[r2SCAN+rVV10] NaMg3InTe5 (C2221): volume = 34.9 Å³ per atom
[r2SCAN+U] α-Al2O3: modulus of elasticity in shear = 165 GPa, elastic modulus = 407 GPa [measured: shear modulus 162 GPa (isotropic average), Young's modulus 400 GPa (rhombohedral, ceramic, 293 K)]
[r²SCAN] RbHg2F6 (P4/mmm): bulk modulus = 68 GPa
[r2SCAN+rVV10] LaZn3P3 (R3m): heat of formation = -0.74 eV atom⁻¹
[r²SCAN] CsRe(PO4)2 (P-3): volume = 15.8 Å³ per atom
[r2SCAN+rVV10] LuAgOTe (P4/nmm): total magnetic moment per atom = 0.00 Bohr magnetons per atom
[r2SCAN+U] V2O3F3 (P1) (remark: the magnetic order is undecided): maximum local magnetic moment = 0.72 Bohr magnetons, volume magnetization μ0M = 0.09 T, magnetic energy difference ΔE = E_other − EFM (lowest-energy other order) = 1 meV per magnetic atom
[HSE06] aragonite (CaCO3): calculated lowest direct bandgap = 6.23 eV
[r2SCAN+rVV10] Na2PtGa (P63/mmc): calculated density = 6.35 g/cm3, formation energy with respect to competing phases = 33 meV/atom, cohesive energy per atom = 3.22 eV atom⁻¹, density of states at the Fermi level = 0.34 per eV per atom
[r²SCAN] MgVO2 (P-1), spin polarisation off: heat of formation = -2.40 eV atom⁻¹
[rev-vdW-DF2] Ta3I4Cl3 (Pa-3): heat of formation = -0.87 eV atom⁻¹
[r²SCAN] IrSbS (P21/c), spin polarisation off: calculated density = 9.93 g/cm3, cohesive energy per atom = 4.77 eV atom⁻¹ [measured: IrSbS (tolovkite, P213): density 10.5 g/cm³ (calculated from X-ray cell)]
[PBE] K2(BH4)H (R3m): total magnetic moment per atom = 0.00 Bohr magnetons per atom
[PBE] Ta3Ru5B2 (P4/mbm): calculated density = 13.23 g/cm3, formation energy with respect to competing phases = -73 meV/atom, cohesive energy per atom = 7.59 eV atom⁻¹, density of states at the Fermi level = 0.14 per eV per atom
[r²SCAN] NaLiCrAs (P4/nmm): heat of formation = -0.31 eV atom⁻¹
[r²SCAN] Nb2Co3Ga2 (R3m): volume = 14.0 Å³ per atom
[PBE] EuPt2In (Cmcm): calculated density = 12.56 g/cm3, formation energy with respect to competing phases = 81 meV/atom, cohesive energy per atom = 4.57 eV atom⁻¹, density of states at the Fermi level = 0.87 per eV per atom
[r²SCAN] RbPN2 (Fd-3m): calculated density = 4.55 g/cm3, formation energy with respect to competing phases = 52 meV/atom
[PBEsol+DMFT at 600 K with a fixed double counting, paramagnetic] B2 CoGa (Pm-3m), double counting: fixed, kelvin: 600: DMFT-calculated electronic gap of the paramagnet = 0.0 eV, m*/m_DFT from DMFT = 1.5, coefficient of the T-linear electronic heat capacity per formula unit in DMFT = 4.0 mJ/(mol K²), largest long-lived local moment of the paramagnet along a single axis from dynamical mean-field theory = 0.2 Bohr magnetons, maximum instantaneous local moment along a single axis (DMFT) = 1.38 Bohr magnetons
[r²SCAN] SrSiF6 (R-3): total magnetic moment per atom = 0.00 Bohr magnetons per atom
[r2SCAN+U] Ni8O9 (P-31m) (remark: the magnetic order is undecided): maximum local magnetic moment = 1.65 Bohr magnetons, volume magnetization μ0M = 0.44 T, spin polarization ratio at the Fermi energy (absolute value) = 100 %, magnetic energy difference ΔE = E_other − EFM (lowest-energy other order) = -8.2 meV per magnetic atom
[PBE] TlFeCl4 (I41/a): calculated lowest direct bandgap = 1.43 eV
[PBE0] KSbF6 (R-3): volume = 16.4 Å³ per atom
[r²SCAN] CsFeOSe (P41): volume = 26.1 Å³ per atom
[r2SCAN+U] Mn7O8 (Fm-3m): magnetic energy difference ΔE = E_other − EFM (lowest-energy other order) = -53 meV per magnetic atom
[r²SCAN] NaAu (Fd-3m): heat of formation = -0.31 eV atom⁻¹
[an optimally tuned hybrid (PBE-based)] ferroelectric LiTaO3 (R3c): tuned short-range Fock exchange fraction α = 25.7 %, quadratic spread of the Wannier function used to tune the functional = 1.06 Å²
[r²SCAN] KLaTc2O6 (Pmma): maximum local magnetic moment = 1.50 Bohr magnetons, magnetic energy difference ΔE = E_other − EFM (lowest-energy other order) = -351 meV per magnetic atom
[PBE] RbGd3S5 (Cmcm): maximum local magnetic moment = 6.86 Bohr magnetons, volume magnetization μ0M = 0.00 T, magnetic energy difference ΔE = E_other − EFM (lowest-energy other order) = -6 meV per magnetic atom
[PBE] Cs2FeBr6 (Fm-3m): calculated density = 4.08 g/cm3, formation energy with respect to competing phases = 65 meV/atom, cohesive energy per atom = 2.66 eV atom⁻¹, density of states at the Fermi level = 0.57 per eV per atom
[r2SCAN+rVV10] K2IrAt6 (P4/mnc): volume = 38.8 Å³ per atom
[PBE] MoS2Cl3 (Immm): total magnetic moment per atom = 0.00 Bohr magnetons per atom